GaAl2P2Sb in Cm
functional: DFT-PBEsol
polycrystalline transverse sound velocity: 3.293 km/s
Debye temperature from elastic constants: 384.1 K

MgZn5STe3Se2 in Pm
functional: SevenNet-l3i5+D3(BJ) (machine-learned potential)
polycrystalline transverse sound velocity: 1.879 km/s
Debye temperature from elastic constants: 214.1 K

Hf3NbAg4Ge8 in I4mm
functional: PET-OMat-S (machine-learned potential)
polycrystalline transverse sound velocity: 2.161 km/s
Debye temperature from elastic constants: 275.2 K

UNi4Pt in R3m
functional: DFT-r2SCAN
polycrystalline transverse sound velocity: 2.442 km/s
Debye temperature from elastic constants: 340.7 K